Formula  Symmetry  Functional  Remark  Mean electron mass [electron masses]
LiAlSn2O6  R3  DFT (PBEsol)  -  0.30
tetragonal Al3Ga2In2P7  I-4m2, no. 119  DFT (PBEsol)  doubtful  0.35